Calculated properties

With r²SCAN+rVV10, we obtain for CuAu-ordered copper aluminum disulfide a shear modulus of 37 GPa and a Young's modulus of 98 GPa.
Calculations on Ag2CuPS4 (I-42m) with the study of doping limits (r²SCAN, against HSE06's band edges) yield a p-type doping limit above the valence-band top of -0.66 eV and a n-type doping limit below the conduction-band bottom of 0.84 eV.